We ran r2SCAN+rVV10 on an M-phase (P21/c) ZrO2 (100) film with 6 layers of metal ions and vacuum on both sides (1 O replaced by 2 Cl apiece on each surface per 28 Å² cell) (remark: not checked against measurements) and found that its cation-plane spacing d(1–2), numbered from the outermost plane, mean of top and bottom is 2.292 Å, its cation-plane spacing d(2–3), numbered from the outermost plane, mean of top and bottom is 2.805 Å and its cation-plane spacing d(3–4), numbered from the outermost plane, mean of top and bottom is 2.267 Å. We ran r2SCAN+rVV10 on a free-standing (001) slab of polar orthorhombic (Pca21) HfO2 with 6 cation layers (polarization along c, per 26 Å² cell: 1 H2O on each side, 1 H⁺ removed from the positive side and added to the negative side) (remark: not checked against measurements) and found that its vertical distance from cation layer 1 to cation layer 2, counted from the surface with positive bound charge is 2.420 Å, its vertical distance from cation layer 2 to cation layer 3, counted from the surface with positive bound charge is 2.504 Å, its vertical distance from cation layer 3 to cation layer 4, counted from the surface with positive bound charge is 2.507 Å, its vertical distance from cation layer 4 to cation layer 5, counted from the surface with positive bound charge is 2.520 Å and its vertical distance from cation layer 5 to cation layer 6, counted from the surface with positive bound charge is 2.499 Å. When a free-standing (111) slab of polar orthorhombic (Pca21) Hf0.5Zr0.5O2 with 5 cation layers (polar axis c, Hf and Zr in alternate planes, with 1 × (O replaced by N on the positive face and H⁺ added on the negative face) per 45 Å² cell) is calculated with r2SCAN+rVV10 (remark: not checked against measurements), the vertical distance from cation layer 1 to cation layer 2, counted from the surface with positive bound charge is 2.908 Å, the vertical distance from cation layer 2 to cation layer 3, counted from the surface with positive bound charge is 2.948 Å, the vertical distance from cation layer 3 to cation layer 4, counted from the surface with positive bound charge is 2.953 Å and the vertical distance from cation layer 4 to cation layer 5, counted from the surface with positive bound charge is 2.937 Å.